First-principles data

spinel MgIn2O4 (Fd-3m) by r2SCAN => net spin moment 0.00 μ_B/atom
Er2ScNi2 (R-3) by r2SCAN (remark: 4f moments left out) => net spin moment 0.00 μ_B/atom
Co3Ni5 (P-6m2) by r2SCAN => net spin moment 1.17 μ_B/atom
Cs6RhPd23Te12 (Cm) by r2SCAN => net spin moment 0.00 μ_B/atom
rock-salt ThN (Fm-3m) by PBEsol => net spin moment 0.00 μ_B/atom
CsLi3I4 (Cmcm) by r2SCAN => net spin moment 0.00 μ_B/atom
GdRh3 (R-3m) by r2SCAN => net spin moment 1.72 μ_B/atom
NbW2B (Cmcm) by PBEsol => net spin moment 0.00 μ_B/atom
Sn2GeO4 (P4_2/mbc) by r2SCAN => net spin moment 0.00 μ_B/atom
Ni2Ga3 (P-4c2) by r2SCAN => net spin moment 0.00 μ_B/atom
Mg7HgCd16Zn8O32 (C2/m) by r²SCANh => net spin moment 0.00 μ_B/atom
Ti29S30 (Cm) by PBEsol => net spin moment 0.00 μ_B/atom
BeScB3O7 (C222_1) by HSE06 => net spin moment 0.00 μ_B/atom
Ag6GaGe9As12 (I-4) by r2SCAN => net spin moment 0.00 μ_B/atom
MoO2 (I4/m) by r²SCAN+U => net spin moment 0.67 μ_B/atom
Ba9As2Se6 (Cmcm) by r2SCAN => net spin moment 0.00 μ_B/atom
RhIn31Sb32 (Cm) by r²SCAN+rVV10 => net spin moment 0.00 μ_B/atom
ordered MoSe0.5S1.5 (P6_3/mmc) by r²SCAN+rVV10 => net spin moment 0.00 μ_B/atom
SnTe (P6_3/mmc) by r²SCAN+rVV10 => net spin moment 0.00 μ_B/atom
Mn2InTaO6 (R3) by r²SCAN+U => net spin moment 0.00 μ_B/atom
La2ZnGeO2 (P6_3/mmc) by r2SCAN => net spin moment 0.00 μ_B/atom
YAlBr6 (C2/c) by r2SCAN => net spin moment 0.00 μ_B/atom
MgNiIr (Imma) by r2SCAN (remark: the magnetic order is undecided) => net spin moment 0.02 μ_B/atom
CsHf4N5 (R-3m) by r2SCAN => net spin moment 0.00 μ_B/atom